Calculated properties

C16H18N2 (P-1, triclinic) by HSE06 → calculated bandgap 2.70 eV
Sr10Mg5W2Mo3O30 (C2/m) by HSE06 → calculated bandgap 3.57 eV